(110)-oriented silicon with hydrogen surface termination outside the reaction site, band of the Si-H stretch of SiH bonded to three Si (one mode per cell) beside the reacting site before the step Si2H6(g) → SiH3* + SiH3* (at two bonded surface atoms (bare Si and bare Ge)), 1.3 nm² supercell by DFT (PBEsol) (remark: not checked against measurements; rough, from few k-points) => sum of the two in-plane components of the infrared intensity per cell 74 km/mol
rhombohedral Bi$_{2}$Se$_{3}$, point defect I$_{\mathrm{Se}}$, substitutional on Wyckoff letter c (multiplicity 6), bismuth coordination number 3, mean neighbour distance 2.85 Å by DD-RSH-CAM (remark: a further charge may be stable; this method missed its lab check) => highest stable defect charge state 1 e, lower end of the stable charge-state range 0.00 e
beta-Ga$_{2}$O$_{3}$, point defect Co$_{\mathrm{Ga}}$, Wyckoff letter i, multiplicity 4, bonded to 6 O, mean bond length 2.00 Å by hybrid DFT (HSE06) (remark: less sure for a partly filled d or f shell; the host's gap may be too narrow; this method missed its lab check) => (0/+1) donor level above the valence band 0.95 eV, (0/+1) donor level below the conduction band 3.26 eV, (-1/0) acceptor level above the valence band 2.51 eV, (-1/0) acceptor level below the conduction band 1.70 eV
aqueous [Mg(C2H4NO2)(OH)(H2O)3], octahedral, singlet, ligand bound by 1 amine N and 1 carboxyl O; ligand, in any protonation state: glycinate by B3LYP-D4/C-PCM with 12 explicit outer waters => average Mg–O(carboxyl) bond length 2.089 Å, average bond distance between Mg and the amine N of the ligand 2.213 Å, d$_{avg}$(Mg–OH) 2.025 Å, mean Mg–O(water) bond distance 2.120 Å, number of hydrogen bonds accepted from the solute by outer-shell water molecules 8, number of hydrogen bonds donated to the solute by outer-shell water molecules 6
w-AlN, (Mg$_{\mathrm{Al}}$–Si$_{\mathrm{Al}}$) defect complex, charge +1, spin 1/2, about C1 symmetry, nucleus: Al with 4 N at 1.86 to 1.91 Å, 1.9 Å from the atom with the most spin by PBEsol on HSE06 geometries => ∫(ρ↑ − ρ↓) dV over the atom's Voronoi cell 0.001 electrons
gaseous NaC7H18NSi, the monomer of Na3(C7H18NSi)3 (C7H18NSi has SMILES CC(C)(C)[N-][Si](C)(C)C), derived from the crystal (space group P$\bar{1}$, 2 formula units per primitive cell), ordered approximation to a disordered crystal by rev-vdW-DF2 => total dipole moment μ$_{tot}$ 6.49 D
reaction Rh(C2H4)2(acac)* → Rh(CH3C(O)CHC(CH2)O)(C2H4)2* + H* on Rh(211) precovered with 7.9 NH per nm², 1.78 nm² cell, acac: acetylacetonate by optB88-vdW//rev-vdW-DF2 (remark: the same calculation in rev-vdW-DF2 missed its lab check on clean surfaces' barriers) => forward activation barrier from the adsorbed reactant 1.30 eV, transition-state energy relative to the gas-phase reactant -0.15 eV
4H-SiC(000-1), with one H on each top C atom, after adsorbing 3.1 HCl per nm², 0.98 nm² cell by RPBE//r2SCAN+rVV10 (remark: a rebuilt layer, which a real surface needn't reach; on the hexagonally stacked one of this polytype's two terraces; r2SCAN+rVV10 missed its lab check on level shifts) => vacuum-level shift ΔE$_{vac}$ from the unmodified surface, with the slab-interior potential as reference 0.88 eV
interstitial Co in amorphous ZrSiO$_{4}$, average of the lowest-energy sites of the cells by PBEsol on r2SCAN geometries (remark: not checked against measurements; a learned potential made the glass) => (+2/+3) triple donor level above the valence band 0.40 eV, (+1/+2) double donor level above the valence band 2.13 eV
B1 MgO, (Ti$_{\mathrm{Mg}}$–V$_{\mathrm{O}}$) defect complex, charge -1, spin 3/2, about C4v symmetry, nucleus: O with 5 Mg at 2.07 to 2.09 Å and 1 Ti at 2.36 Å, 2.36 Å from the atom with the most spin by hybrid DFT (HSE06) => oxygen-17 hyperfine interaction tensor eigenvalue closest to zero 0.43 MHz, principal component of A(¹⁷O) with the second-largest magnitude 0.43 MHz, ¹⁷O HFC principal value A$_{ii}$ (greatest in magnitude) 0.88 MHz, core spin-polarisation contribution to A$_{iso}$(¹⁷O) 0.07 MHz
gas-phase protolysis Mo(CH2CHCH2)Cp(CO)2 + HBr → MoCpBr(CO)2 + CH3CHCH2 by ωB97X-D3(BJ) => first reactant's reacting Mo–C bond length 2.20 Å, Mayer bond order of the reacting Mo-C bond in the first reactant 1.98, q(Mo) (Hirshfeld, reactant 1) 0.38 e, length of the reacting H–Br bond in the second reactant 1.42 Å, second-reactant Mayer bond order for the H–Br bond that undergoes reaction 0.99
dissociation of adsorbed MoOF$_{4}$ into adsorbed MoF$_{4}$ and O on Al-precovered Mo(110) (14.3 Al atoms per nm²), 1.12 nm² surface supercell by harmonic transition-state theory on optB88-vdW//rev-vdW-DF2 (remark: the same calculation in rev-vdW-DF2 missed its lab check on clean surfaces' barriers; an adsorbed state may be short-lived; it may split as it lands; the barrier may be far too high, as the path may not begin at the reactant's lowest pose; the barrier may be far too high, as the top wasn't joined to the reactant; no saddle, as the path falls straight to the products; may be too fast, as any rise to the separated fragments isn't counted) => log10 of the rate constant of the forward reaction in s⁻¹ at 200 °C 8.1, log10 of the rate constant of the forward reaction in s⁻¹ at 300 °C 8.8, log10 of the rate constant of the forward reaction in s⁻¹ at 400 °C 9.3
Ru (P6$_{3}$/mmc), randomly distributed substitutional Mo on Ru sites, defect-to-lattice-site ratio 6.2:100 by DFT (PBEsol) => RMS atomic displacement from lattice sites 0.02 Å, maximum principal strain of any cell against the equal-volume ideal crystal, uncertainty up to 2 percentage points 0.1 %
amorphous HfO2 on amorphous InGaZnO4, O atom (bonded to 3 Hf at 2.06 to 2.56 Å and 1 Zn at 2.13 Å; 2.2 Å from the defect's centre; 1.6 Å into the amorphous HfO2 from the interface) at an O vacancy (charge +2; 3.3 Å into the amorphous HfO2 from the interface) in a stack by r2SCAN ΔSCF on HSE06 geometries (remark: atoms' shifts narrowly missed their lab check; one small model of the interface) => O 1s core-level shift relative to the same atom in the defect-free structure 0.53 eV
the aqueous conversion of [Ag(C2H8N2)(OH)] (distorted T-shaped, singlet, ligand bound by 2 amine N) to [Ag(C2H8N2)(OH)] (linear, singlet, ligand bound by 1 amine N), ligand, in any protonation state: ethylenediamine by r2SCAN-D4/SMD//B3LYP-D4 with no outer waters (remark: not checked against measurements) => standard-state Gibbs free energy change (25 °C) -5.3 kJ/mol
(0001)-oriented β-Si$_{3}$N$_{4}$ with 6.0 NH$_{2}$ and 6.0 NH surface species per nm², band of the skeletal bend at CH bonded to two C and Hf (the lower in wavenumber of 2 such; 2 modes per cell) at the reacting site after the step N-H* + HfCp(NMe2)3 → N-Hf(C5H5)(NMe2)2* + HNMe2, 1.5 nm² supercell by rev-vdW-DF2 (remark: not checked against measurements; the product may have lower forms) => per-cell infrared absorption intensity for light polarized normal to the surface 1.3 km/mol
the reaction cyclo[CH2CH2CHCHCH]* → CpH* + H* on Al/Cu-terminated θ-CuAl2(101) by rev-vdW-DF2 (remark: this method missed its lab check) => forward activation barrier from the adsorbed reactant 0.86 eV
HfZrO4 (Pc), Al on Zr's site next to Ga on Hf's site, polar orthorhombic phase, Hf and Zr in alternate (001) planes, charge -1, spin 1/2, about C1 symmetry, nucleus: Ga with 5 O at 1.92 to 2.12 Å, part of the defect, 2.31 Å from the atom with the most spin by PBEsol on HSE06 geometries (remark: this charge is never the stable one; the isotropic part lacks core polarization) => isotropic hf interaction constant a of ⁶⁹Ga -25.7 MHz, anisotropic part (A∥ − a$_{iso}$)/2 of the ⁶⁹Ga hyperfine interaction -0.16 MHz
initially bare InP(110), after adsorbing 4.1 O per nm², reaction H2O(g) → O(surface) + H2(g), 1.47 nm² cell by rev-vdW-DF2//r2SCAN+rVV10 (remark: r2SCAN+rVV10 missed its lab check on metals; a rebuilt layer, which a real surface needn't reach) => mean reaction energy between zero coverage and this coverage -0.55 eV
CH$_{3}$CHCH$_{2}$* → CH$_{3}$CHCH* + H* on Al/Cu-terminated η2-CuAl(001) (axes b < c < a) by harmonic transition-state theory on RPBE//rev-vdW-DF2 => log10 of the rate constant of the forward reaction in s⁻¹ at 200 °C 1.0, log10 of the rate constant of the forward reaction in s⁻¹ at 300 °C 3.2, log10 of the rate constant of the forward reaction in s⁻¹ at 400 °C 4.8, log₁₀(k_−1/s⁻¹), reverse step, per site with θ = 1 for each reacting adsorbate, T = 300 °C 7.6, log10 of the reactive sticking coefficient at 300 °C -9.7
α-cristobalite SiO2(101) with 4.9 single silanols per nm², reaction O-Sb(OEt)2* + Se(SiMe3)2 → O-Sb(OEt)(Se(SiMe3))* + SiMe3(OEt) (ligand swap with a co-reactant; following O-H* + Sb(OEt)3 → O-Sb(OEt)2* + EtOH; the grafted Sb is bonded to one O of the surface), 1.63 nm² cell by HSE06-D3(BJ)//r2SCAN+rVV10 (remark: not checked against measurements) => activation barrier from the adsorbed state 1.13 eV, E$_{TS}$ relative to separated reactants 0.16 eV, backward barrier from the adsorbed products 0.78 eV
NbP (I4$_{1}$md), freestanding 0.66-nm-thick (112)-oriented thin film, asymmetric slab of 6 atomic layers, ordered O adlayer (3.4 atoms/nm²) on the Nb-terminated top surface by PBEsol + non-self-consistent spin-orbit coupling on rescaled r2SCAN geometries => density of states at the Fermi energy per conductor atom 0.534 states/(eV atom)
bond-breaking step IrCl(CO)$_{3}$* → Ir(CO)$_{3}$* + chlorine adatom on iridium (111) with a preadsorbed NH density of 5.8 nm⁻², 1.03 nm² surface supercell by RPBE//rev-vdW-DF2 (remark: the saddle has no imaginary mode on a rigid slab) => transition-state energy relative to the gas-phase reactant -0.57 eV, TS energy shift, covered minus clean surface, gas-referenced 0.87 eV
dissociation of adsorbed CH$_{3}$C(O)CHC(CH$_{2}$)O into CH$_{3}$CCHC(CH$_{2}$)O* and O* on Al-terminated NiAl(100) by harmonic transition-state theory on RPBE//rev-vdW-DF2 => log10 of the rate constant of the forward reaction in s⁻¹ at 200 °C 8.9, log10 of the rate constant of the forward reaction in s⁻¹ at 300 °C 9.7, log10 of the rate constant of the forward reaction in s⁻¹ at 400 °C 10.2, log₁₀(k_−1/s⁻¹), reverse step, per site with θ = 1 for each reacting adsorbate, T = 300 °C 5.2